the Σ33 (225)[1-10] symmetric tilt grain boundary in rock-salt TiN by r2SCAN meta-GGA => shortest N–N interatomic distance 2.54 Å, shortest N–Ti interatomic distance 1.90 Å, shortest Ti–Ti interatomic distance 2.67 Å